Calculated properties

ZnIr2Te4 (space group I41/amd), Ga substituting for Zn, 1 in 4 by hybrid DFT (HSE06) (remark: doubtful: it includes the strain energy of another functional's geometry) -> ΔE_sub 0.91 eV
In2GaP2Sb (space group Imm2), Si(Ga), 1 of 5 replaced by SG4 (remark: doubtful: it includes the strain energy of another functional's geometry) -> ΔE_sub 1.13 eV
kotulskite (PdTe) (space group P63/mmc), Ge substituting for Pd, 1 in 16 by r²SCAN+D3(BJ)-ATM (remark: doubtful) -> ΔE_sub 1.31 eV
La6CoTe2 (space group P31m), Sr(La) (13-fold site), 1 of 18 replaced by PET-OMat-S (machine-learned potential) -> ΔE_sub 0.32 eV
CeNiB4 (space group I4/mmm), Nd(Ce) (21-fold site), 1 of 4 replaced by DFT (PBEsol) -> ΔE_sub 0.13 eV
L12 NbRu3 (space group Pm-3m), Ir(Nb), 1 of 8 replaced by AM05 (remark: doubtful: it includes the strain energy of another functional's geometry) -> ΔE_sub 0.68 eV
Cd2HgZnS4 (space group Pm), Cu substituting for Hg, 1 in 4 by hybrid DFT (HSE06) -> ΔE_sub 0.58 eV
A15 V3Sb (space group Pm-3n), Si substituting for Sb, 1 in 8 by r²SCAN-L -> ΔE_sub -0.83 eV
Ni3In (space group P63/mmc), Au substituting for In, 1 in 6 by hybrid DFT (HSE06) (remark: doubtful: it includes the strain energy of another functional's geometry) -> ΔE_sub 0.12 eV
palladium(IV) fluoride (space group I41md), Ir(Pd), 1 of 8 replaced by hybrid DFT (HSE06) (remark: doubtful: two programs disagree under PBEsol) -> ΔE_sub -1.26 eV
Sc4S3 (space group Cmmm), Br(S) (site 1 of 2), 1 of 12 replaced by DFT-LDA (remark: doubtful: it includes the strain energy of another functional's geometry) -> ΔE_sub 2.26 eV
hexagonal InGaO3, Fe(Ga), 1 of 6 replaced by DFT (PBEsol) (remark: doubtful: two programs disagree under PBEsol) -> ΔE_sub 1.99 eV
VPd8 (space group I4/mmm), Zn(Pd) (next to 10 Pd and 2 V), 1 of 24 replaced by r²SCAN+SOC (remark: doubtful: it includes the strain energy of another functional's geometry) -> ΔE_sub -1.08 eV
ordered Cd0.625Hg0.375Se0.5Te0.5 (space group Pm), Ag(Hg) (site 1 of 3), 1 of 6 replaced by optB86b-vdW (remark: doubtful: it includes the strain energy of another functional's geometry) -> ΔE_sub 0.55 eV
Sn4GeSi7 (space group P1), Al(Sn) (site 2 of 4), 1 of 12 replaced by MACE-MPA-0 (machine-learned potential) -> ΔE_sub -0.15 eV
GeAs2Te4 (space group R-3m), Rh(Te) (3-fold site), 1 of 16 replaced by TPSS (remark: doubtful: it includes the strain energy of another functional's geometry) -> ΔE_sub 0.05 eV
D022 niobium trialuminide, Pd(Nb), 1 of 9 replaced by WC (remark: doubtful: it includes the strain energy of another functional's geometry) -> ΔE_sub 0.75 eV
ordered In0.6Ga0.4P0.8As0.2 (space group I-4m2), Zn(In) (next to 2 As and 2 P), 1 of 9 replaced by r²SCAN+rVV10 -> ΔE_sub 0.60 eV
Ta3Ir (space group Pm-3n), Pt(Ir), 1 of 8 replaced by DFT (r2SCAN) (remark: doubtful) -> ΔE_sub 0.21 eV
IrPd3Al4 (space group R3), Si(Al) (next to 6 Al, 2 Ir and 5 Pd), 1 of 16 replaced by hybrid DFT (HSE06) -> ΔE_sub 0.41 eV
Ir4Cu3O12 (space group Im-3), Au(Cu), 1 of 6 replaced by DFT (r2SCAN) -> ΔE_sub 1.75 eV
LaAuCuGa2 (space group Cmme), Zn(Au), 1 of 6 replaced by r²SCAN+rVV10 -> ΔE_sub 0.24 eV
zinc orthosilicate-II, Rh(Si), 1 of 6 replaced by DFT (PBEsol) -> ΔE_sub 9.26 eV
IrPd7 (space group Fm-3m), Li(Ir), 1 of 4 replaced by r²SCAN+rVV10 -> ΔE_sub -0.94 eV